DFT results

[rev-vdW-DF2] single MoS2 sheet placed on a single polar sheet of CuInP2Se6, 2×2-on-1×1 interface, polar layer strained to the common lattice, its dipole toward MoS2 relative to its dipole pointing away (remark: not checked against measurements; sensitive to the choice of valence shells): change in energy = -1.59 meV/Å²
[rev-vdW-DF2] monolayer MoS2 on a polar monolayer of CuGaP2Se6, 2×2 on 1×1 cells, the polar layer strained to fit, as the polar layer's dipole switches from away from MoS2 to toward it (remark: not checked against measurements; sensitive to the choice of valence shells): change in energy = -1.66 meV/Å²